First-principles data

| Compound | Space group | System | Method | Remark | Result |
|---|---|---|---|---|---|
| LiTaO3 (lithium tantalum oxide) | R3c | LiNbO3-type phase, stretched in the [2-1-10] direction under uniaxial stress conditions | RPBE | - | σ_true (tension, ε = 1%) 1.73 GPa; σ_true (tension, ε = 2.5%) 4.16 GPa; σ_true (tension, ε = 5%) 7.13 GPa; σ_true (tension, ε = 5.6%) 7.43 GPa; σ_true (tension, ε = 6.2%) 7.53 GPa; σ_true (tension, ε = 6.8%) 7.56 GPa |
| CoCp(CO)2 adsorbed on bare W(110) | - | coverage 0.88 per nm², reacted: split into CoC6H5O (on W) and CO (on W), 1 Co-C bond opened | vdW-DF2 | the same calculation in r2SCAN+rVV10 missed its lab check; other products may be lower | reactive adsorption energy relative to the gas-phase molecule (negative = exothermic) -3.05 eV |
| reaction RuO(cymene)* → RuO* + cymene* on Ru(10-15) | - | cymene: p-cymene | rev-vdW-DF2 | this method missed its lab check; a bond is so stretched that an adsorbate may be little more than its pieces; the path may not begin at the reactant's pose | activation energy from the adsorbed reactant 0.24 eV |
| AlN with 16.7% cation-site La doping in the layered-hexagonal (h-BN-type) phase, layers held planar | - | +3% biaxial strain relative to the wurtzite phase's (0001) plane, one Al40La8N48 SQS cell | HSE06 on r2SCAN+rVV10 geometries | this method missed its lab check | calculated bandgap (counting any defect levels) 3.24 eV |
| gaseous iPrCp | - | name: isopropylcyclopentadienyl radical | binary-encounter-Bethe (BEB) theory on Hartree-Fock orbitals with an ωB97M-V threshold | not checked against measurements; its ionization threshold is unsure | electron kinetic energy at the ionisation cross-section peak (E_peak) 74 eV |
| dissociation of Ir(cyclo[CCHCHCHCH])(COD)* into Ir(COD)* and cyclo[CCHCHCHCH]* on the Ir(111) surface | - | cod: 1,5-cyclooctadiene | harmonic transition-state theory on rev-vdW-DF2 | this method missed its lab check on barriers; the saddle has no imaginary mode on a rigid slab | log10 of the forward rate coefficient in s⁻¹ at 200 °C 6.7; log10 of the forward rate coefficient in s⁻¹ at 300 °C 7.9; log10 of the forward rate coefficient in s⁻¹ at 400 °C 8.7; log10 of the reverse rate constant in s⁻¹ at 300 °C, per site at unit coverages 11.5 |
| Ru_2/Si(100)-(2×1) with each dimer capped by one OH and one H, all OH groups lying along one side of the row | - | lowest-energy configuration found, surface reaction allowed | r2SCAN+rVV10 | an atom lies within the surface; it reacts with the surface, and a lower structure may well be missing | r_min(Ru-Ru) within the cluster 3.12 Å; shortest bond length to surface Si 2.25 Å; net Bader charge of the cluster -2.02 e; cluster-projected net spin moment, Hirshfeld scheme 0.0 Bohr magnetons; adhesion energy from a single-point free-cluster reference at the supported geometry (positive if bound) 9.14 eV |
| Ga dangling-bond centre with two As and one O neighbours near the interface of Al2O3 and cation-terminated In0.5Ga0.5As(001) | - | 0.5 Å into the In0.5Ga0.5As from interface 2, the lower cation-terminated (001) face of In0.5Ga0.5As against Al2O3, total charge 0, reaction: among the atoms of Ga• + HF, a step that breaks In-As, In-F, Al-O and O-H and forms Ga-F, In-H and Al-F | RPBE | one path at one site in one model; the products have a lower arrangement; not checked against measurements | energy change from the isolated neutral dangling bond and gaseous HF to the final state 0.61 eV |
| InGaZnO4 in the amorphous phase | - | Ga atom (bonded to 6 O; 3.73 Å from the defect) at an O vacancy holding one H (charge +1; as H on metal; the missing O was bonded to 1 In, 1 Ga and 1 Zn; nearest metals Ga at 1.7 Å, Zn at 2.1 Å, In at 2.3 Å, Zn at 2.8 Å and Zn at 3.0 Å) | r2SCAN meta-GGA | not checked against measurements; a learned potential made the glass; without the cell's charged background, about 0.2 eV higher per unit of positive charge; with the core hole its sign may differ | Ga 1s binding energy shift without final-state effects, relative to the Ga average in the defect-free film -0.09 eV; initial-state chemical shift of the Ga 1s XPS binding energy from the same atom's defect-free value -0.01 eV |
| transition state in the aqueous oxidation of the Ge-Ge bond of GeH2(GeH3)-GeH3 (a cluster model of germanium) by ClO⁻ | - | 3 further explicit waters, etchant at 1 mol/L, one-step oxidation; at this point: 2 Ge-O bonds form, Ge-Ge breaks and O-Cl breaks | B3LYP-D4/C-PCM | - | Ge–Ge(leaving group) distance 2.568 Å; absolute value of the imaginary frequency 423 cm^-1; Ge-O distance (forming bond) 2.032 Å; entering group–reaction centre–leaving group angle 67 degrees |
| amorphous InGaZnO_x (In/Ga/Zn molar ratio 2/1/1) | - | In atom (bonded to 5 O; 2.62 Å from the defect) at an O vacancy (charge +2; the missing O was bonded to 4 In; nearest metals In at 2.1 Å, In at 2.5 Å, In at 2.6 Å, In at 2.7 Å and Zn at 3.6 Å) | LAK on r2SCAN geometries | such values missed their lab check, which had only other elements; a learned potential made the glass | ¹¹⁵In NMR quadrupolar coupling parameter C_Q -194 MHz |
| gaseous NbO(OtBu)3 | - | - | PBE0-D3(BJ) | - | shortest Nb-O distance, centre to ligand 1.706 Å; maximum centre–ligand Nb–O bond distance 1.888 Å; IAO atomic charge at the Nb centre 1.71 e; Bader charge of the central Nb atom 2.72 e |
| the reaction SiF3N(CH3)2* → SiF2N(CH3)2* + F* on Si-terminated tetragonal WSi2(112) | - | - | r2SCAN+rVV10//rev-vdW-DF2 | the same calculation in rev-vdW-DF2 missed its lab check; the saddle has no imaginary mode on a rigid slab | activation energy from the adsorbed reactant 0.56 eV; apparent activation energy relative to the gas-phase reactant -0.45 eV |
| an isolated pair of neutral C and Au atoms | - | lowest electronic state found, the interaction energy over the bare nuclei's repulsion | scalar-relativistic r2SCAN | not checked against measurements | screening function Φ(R = 0.5 Å) 0.0547; screening function Φ(R = 0.6 Å) 0.0368; screening function Φ(R = 0.7 Å) 0.0243; screening function Φ(R = 0.8 Å) 0.0159; screening function Φ(R = 0.9 Å) 0.0103; screening function Φ(R = 1 Å) 0.00664 |
| a free-standing (-101) film of 8 cation layers cut from monoclinic (P21/c) HfO2 | - | at +3% biaxial strain, bare | r2SCAN+rVV10 | the same calculation in HSE06 missed its lab check; the k-mesh can miss a band edge | E_vac − E_VBM(bulk) averaged over both surfaces 6.57 eV |
| antipolar orthorhombic (Pbca) Hf0.5Zr0.5O2 with Ca on 9.38% of the cation sites and compensating vacancies on 4.69% of the O sites | - | stress-free, one quasi-random Zr15Hf14Ca3O61 cell | DFT-LDA | not checked against measurements | pseudocubic short-axis length 5.022 Å; intermediate pseudocubic lattice parameter 5.080 Å; longest pseudocubic lattice parameter 5.144 Å |